Nb$_3$TiO$_8$ (space group P2/m, No. 10) (-0.75% uniaxial strain along [001]) was studied in DFT-PBEsol, where its theoretical electronic band gap equals 0.00 eV.
TiSi$_5$C$_6$ (space group P3m1, No. 156) was studied in mBJ, where its theoretical E$_g$^dir equals 1.784 eV.
SrCaZr2O6 (space group Imm2) (at 15 GPa) was studied in DFT (LDA), where its lattice constant a equals 5.554 Å, its unit cell dimension b equals 7.763 Å, its lattice constant c equals 5.605 Å, its ρ$_{calc}$ equals 5.582 g/cc, its ⟨d$_{NN}$⟩ equals 2.078 Å and its minimum first-shell distance around O equals 2.025 Å.
An ultrathin sheet of LiBiBr$_4$ (+1% biaxial strain in its plane) was studied in DFT-PBEsol, where its electron band mass equals 0.39 m_e.
Within DFT-PBEsol, spinel trinickel tetrasulfide is found to have a bulk modulus of 136 GPa.
Within DFT-PBEsol, an ultrathin sheet of TiSnS$_4$ (+3% uniaxial strain along a shortest lattice vector) is found to have an EA of 6.39 eV.
SnSiO4 (space group Pnc2) was studied in SCAN (remark: doubtful: it includes the strain energy of another functional's geometry), where its heat of formation equals -2.28 eV per atom.
Within PET-MAD-S 1.6 (machine-learned potential), ordered AlP$_{0.5}$As$_{0.5}$ (space group R3m, No. 160) (-1.2% biaxial strain in the (0001) plane) (remark: without LO-TO splitting) is found to have an ω$_{max}$(Γ) of 420 cm⁻¹.
In the lab, TiMn2 (P63/mmc) shows a = 4.825, c = 7.917 Å (C14). Within DFT (LDA), C14 TiMn$_2$ is found to have a ρ$_{calc}$ of 7.382 g/cc, a ⟨d$_{NN}$⟩ of 2.417 Å, a lattice constant a of 4.627 Å, a lattice constant c of 7.656 Å and an average nearest-neighbor distance at the 16-coordinate Ti site of 2.751 Å.
CaCl2 (space group Fm-3m) (+3% biaxial strain in the (001) plane) was studied in AM05, where its energy relative to the unstrained structure equals 12.20 meV per atom and its average in-plane stress (tensile positive) equals 2.639 GPa.
TiTaNbC3 (space group P-3m1) (P-3m1 order with 33% unlike pairs) was studied in SevenNet-l3i5 (machine-learned potential), where its bulk modulus equals 282 GPa.
ordered Li$_2$Ge$_{0.5}$Si$_{0.5}$Te$_3$ (space group Cm, No. 8) was studied in HSEsol, where its theoretical electronic band gap equals 1.37 eV.
TiSnPt2S8 (space group C2/m) (+3.6% biaxial strain in the (001) plane) was studied in DFT-PBE, where its lattice constant a equals 12.30 Å, its unit cell dimension b equals 7.470 Å, its lattice constant c equals 7.237 Å, its ρ$_{calc}$ equals 4.942 g/cc, its ⟨d$_{NN}$⟩ equals 2.444 Å and its minimum first-shell distance around Pt equals 2.417 Å.
ordered Hf$_{0.25}$Zr$_{0.25}$Ti$_{0.5}$O$_2$ (space group I-4m2, No. 119) was studied in SevenNet-l3i5 (machine-learned potential), where its cell volume per atom equals 12.5 Å³ per atom.
ScZnAlO$_4$ (space group R3m, No. 160) (-2% biaxial strain in the (0001) plane) was studied in rigid-ion Morse (force field), where its energy relative to the unstrained structure equals 8.536 meV per atom and its average in-plane stress (tensile positive) equals -6.647 GPa.
Ni$_4$PtSi$_3$ (space group R3, No. 146) was studied in RPBE, where its cell volume per atom equals 12.4 Å³ per atom.
Within LDA (VWN), a sheet of CdSnBr6 is found to have a theoretical electronic band gap of 1.85 eV.
Within revTPSS, MgPbGe$_2$N$_4$ (space group Cm, No. 8) (remark: doubtful) is found to have a hole effective mass (harmonic mean over directions) of 0.712 m_e.
WMo2ReS8 (space group Imm2) was studied in rev-vdW-DF2, where its theoretical electronic band gap equals 0.00 eV.
Within DFT-PBEsol, ilmenite-type ZnSnO3 (space group R-3) (+1.5% biaxial strain in the (0001) plane, other dimensions held) is found to have a ⟨d$_{NN}$⟩ of 2.053 Å, a minimum first-shell distance around Sn of 2.070 Å and a maximum distance from Sn to its first-shell neighbors of 2.140 Å.
Within HSE06@PBE, SrNbAsO6 (space group P312) is found to have a theoretical E$_g$^dir of 4.122 eV.
Fe$_3$Ge$_2$ (space group P-6m2, No. 187) was studied in DFT-r2SCAN (remark: doubtful), where its cell volume per atom equals 13.8 Å³ per atom.
Within DFT-PBEsol, In$_2$GaAl$_3$P$_6$ (space group Cm, No. 8) (+2% uniaxial strain along [010]) is found to have a theoretical E$_g$^dir of 1.416 eV.
Sc2GeSiO7 (space group Cm) (-0.8% biaxial strain in the (001) plane) was studied in r2SCAN+rVV10, where its cell volume per atom equals 11.8 Å³ per atom.
Within DFT (LDA), fluorite-type CoSi2 (space group Fm-3m) (at 10 GPa) is found to have an electronic DOS in a window of about ±0.2 eV centered on the Fermi energy of 0.316 states/eV per atom and a Fermi-surface average of v$_F$ of 7.859 10⁵ m/s.
In the lab, SiC (3C) shows a band gap of 2.3 eV (indirect; same value listed for 0 K and room temperature). Within GW (G0W0 from PBEsol), silicon carbide (SiC) (space group P3m1, No. 156) is found to have a theoretical electronic band gap of 2.59 eV.
Within DFT-PBEsol, antiperovskite AlCo$_3$C is found to have a ρ$_{calc}$ of 7.193 g/cc, a ⟨d$_{NN}$⟩ of 1.992 Å, a lattice constant a of 3.680 Å and an average nearest-neighbor distance at the 12-coordinate Al site of 2.602 Å.
Cd$_3$S$_2$Se (space group P3m1, No. 156) (-2% biaxial strain in the (0001) plane) was studied in GW (G0W0 from PBE), where its theoretical electronic band gap equals 1.22 eV.
Ge$_2$Si$_4$C (space group Cm, No. 8) (-2% biaxial strain in the (010) plane) was studied in GFN1-xTB (tight binding), where its electronic DOS in a window of about ±0.4 eV centered on the Fermi energy equals 0.101 states/eV per atom.
ordered Cd$_{0.25}$Zn$_{0.75}$Te (space group P-43m, No. 215) was studied in DFT-PBEsol (remark: without LO-TO splitting), where its ω$_{max}$(Γ) equals 177 cm⁻¹.
Within DFT-r2SCAN, ordered Ba$_{0.5}$Ca$_{0.5}$F$_2$ (space group R-3m, No. 166) is found to have a theoretical electronic band gap of 7.17 eV.
Within DFT-HSE06, a sheet of ZrSe2 is found to have an EA of 4.95 eV.